First-principles data

ZrPd5Al4 (P4/mmm) / r2SCAN meta-GGA / bulk modulus (K) 164 GPa
HfZrTiAl (I-4m2) / r2SCAN meta-GGA / bulk modulus (K) 94.7 GPa
Sc12Ir3Br16 (P-1) / r²SCAN+rVV10 / bulk modulus (K) 14.2 GPa
Ba5AuP2O (Cmc21) / r²SCAN+rVV10 / bulk modulus (K) 32.1 GPa
Sr6CdZr(BO3)6 (R-3) / r2SCAN meta-GGA / bulk modulus (K) 75.2 GPa
Li2Ag4P6O18·2H2O (P-1) / r2SCAN meta-GGA / bulk modulus (K) 44.4 GPa
YOBr (P4/nmm) / r²SCAN+rVV10 / bulk modulus (K) 26.8 GPa
Nd3InS6 (Pnnm) / r2SCAN meta-GGA / bulk modulus (K) 80.4 GPa
Ba4As3 (I-43d) / r²SCAN+rVV10 / bulk modulus (K) 34.7 GPa
Sr3ScV2O9 (P-3m1) / r²SCAN+U / bulk modulus (K) 174 GPa
MgAl2Se4 (I-4) / r²SCAN+rVV10 / bulk modulus (K) 40.5 GPa
Ru2Sb3P (Pm) / r2SCAN meta-GGA / bulk modulus (K) 134 GPa
Ho5Rh3 (P63/mcm) / r2SCAN meta-GGA / bulk modulus (K) 82.7 GPa
Ta2Se3 (C2/m) / r2SCAN meta-GGA / bulk modulus (K) 50.1 GPa
K3Ho(PO4)2 (P21/m) / r2SCAN meta-GGA / bulk modulus (K) 60.0 GPa
La2NiPt4Si3 (P-4m2) / r2SCAN meta-GGA / bulk modulus (K) 152 GPa
TiCoAl2 (P4/mmm) / r2SCAN meta-GGA / bulk modulus (K) 126 GPa